Computed values

Q: What does r²SCAN give for an O atom (bonded to 1 Ga and 2 Zn; 2.72 Å from the defect) at interstitial H (charge -1; as H on metal; nearest metals Zn at 1.8 Å, Ga at 1.8 Å, In at 2.1 Å, In at 2.7 Å and Zn at 3.1 Å) in InGaZnO4 in the amorphous phase (remark: not checked against measurements; a learned potential made the glass; usually not the lowest form at this charge; without the cell's charged background, about 0.2 eV higher per unit of positive charge; with the core hole its sign may differ)?
A: The initial-state O 1s core-level binding energy shift relative to the O average in the defect-free film is -0.92 eV and the change in the atom's initial-state O 1s binding energy on introducing the defect is -0.20 eV.